First-principles data

At the r2SCAN meta-GGA level, LaAl3 (Cmcm) shows a net magnetization of 0.00 μ_B/atom.

According to r2SCAN meta-GGA, HgMg6O8 (Fm-3m) has a bulk elastic modulus of 135 GPa.

At the r2SCAN meta-GGA level, NiMn2TiSc4 (R-3m) shows a bulk elastic modulus of 74 GPa.

According to r²SCAN+rVV10, Bi2IrO7 (Imma) has an E_f of -0.85 eV atom⁻¹.